| Formula | System | Method | Remark | Bader charge of the reacting Pt atom at the transition state [e] | Bader charge of the reacting Hf atom at the transition state [e] | Bader charge of the reacting N atom at the transition state [e] |
|---|---|---|---|---|---|---|
| bare platinum(111) | reaction Hf(NMe2)4 → Hf(NMe2)3* + NMe2* (Hf(NMe2)4 = tetrakis(dimethylamido)hafnium) at a full inhibitor layer of 3-hexyne (bound by hexyne → C6H9* + ½ H2; 3.0 per nm²), less one molecule per cell,, surface cell area 1.67 nm² | r2SCAN+rVV10 | an unconfirmed saddle | -0.27 | 2.36 | -1.00 |